r2SCAN with semicore states run on amorphous In-Ga-Zn oxide (In:Ga:Zn = 1:4:1), O atom (bonded to 1 In and 2 Ga at 1.83 to 2.23 Å), defect-free, quenched sample 8 (remark: such values missed their lab check; a learned potential made the glass) finished: NQCC C_Q for ¹⁷O = 5.61 MHz